Computed values

When Mg2HfTiO6 [R3] is calculated with HSE06+BSE, the binding energy of the lowest direct exciton is 1.047 eV, the energy of the lowest bright exciton is 4.330 eV and the refractive index at 589 nm with excitons is 2.145.

We ran HSE06+BSE on monoclinic PbSnS2(010) [C2/m] (film 4.1 angstroms in thickness) and found that its binding energy of the lowest direct exciton is 0.875 eV and its energy of the lowest bright exciton is 1.571 eV.

We ran HSE06+BSE on the (110) surface of half-Heusler TiRhSb [F-43m] (4.3 Å film) and found that its binding energy of the lowest direct exciton is 0.408 eV and its energy of the lowest bright exciton is 0.859 eV.

We ran HSE06+BSE on orthorhombic BeCdSe2(010) [Pmc21] (film 7.0 angstroms in thickness) and found that its binding energy of the lowest direct exciton is 0.678 eV and its energy of the lowest bright exciton is 2.159 eV.

We ran HSE06+BSE on a sheet of hexagonal platinum disulfide (PtS2) [P63mc] (1-layer-thick film) and found that its binding energy of the lowest direct exciton is 0.726 eV and its energy of the lowest bright exciton is 2.228 eV.